{"compound": "Li8TaNb7O24", "space_group": "R3, #146", "method": "G₀W₀@r²SCAN", "hole complexity factor (G0W0)": 1.6, "G0W0 hole effective mass along the lightest direction [mₑ]": 2.92, "G0W0 hole effective mass along the heaviest direction [mₑ]": 5.73, "assured hole complexity factor (G0W0)": 1.6, "assured hole DOS mass mdh from single-shot GW [mₑ]": 3.76}
{"compound": "SrGa2P2", "space_group": "R-3m, #166", "method": "G₀W₀@r²SCAN", "hole complexity factor (G0W0)": 1.3, "G0W0 hole effective mass along the lightest direction [mₑ]": 0.09, "G0W0 hole effective mass along the heaviest direction [mₑ]": 0.35, "assured hole complexity factor (G0W0)": 1.3, "assured hole DOS mass mdh from single-shot GW [mₑ]": 0.21}